Simulation summary

RbLi2BN2 [I4/mmm], on the lattice of KLi2BN2
functional: HSE06
calculated lowest direct bandgap: 4.971 eV

AsSc2Se [Pmmn]
functional: r2SCAN
remark: without LO-TO splitting
highest optical phonon frequency at Γ: 266 cm^-1